Calculated properties

With PET-OMat-S (machine-learned potential), we obtain for AlNbCN [P4/mmm] a shear modulus (VRH average) of 125.5 GPa, a VRH-averaged elastic modulus E of 321.4 GPa, a second-order elastic constant C11 of 471.2 GPa, a second-order elastic constant C12 of 110.5 GPa, a second-order elastic constant C13 of 158.4 GPa and a second-order elastic constant C33 of 397.1 GPa. With PET-OMAD-S (machine-learned potential), we obtain for MgCdZnPbS4 [I-4] a shear modulus (VRH average) of 8.31 GPa, a VRH-averaged elastic modulus E of 23.74 GPa, a second-order elastic constant C11 of 75.51 GPa, a second-order elastic constant C12 of 53.69 GPa, a second-order elastic constant C13 of 50.03 GPa and a second-order elastic constant C33 of 54.31 GPa. Calculations on InY2Pd3 [P4/mmm] with PET-OMat-S (machine-learned potential) yield a shear modulus (VRH average) of 32.07 GPa, a VRH-averaged elastic modulus E of 86.10 GPa, a second-order elastic constant C11 of 120.5 GPa, a second-order elastic constant C12 of 78.07 GPa, a second-order elastic constant C13 of 70.70 GPa and a second-order elastic constant C33 of 139.6 GPa. With MACE-MPA-0 (machine-learned potential), we obtain for Ca2RuCuO6 [R3] a shear modulus (VRH average) of 24.30 GPa, a VRH-averaged elastic modulus E of 67.58 GPa, a second-order elastic constant C11 of 189.9 GPa, a second-order elastic constant C12 of 118.2 GPa, a second-order elastic constant C13 of 64.10 GPa and a second-order elastic constant C33 of 113.0 GPa.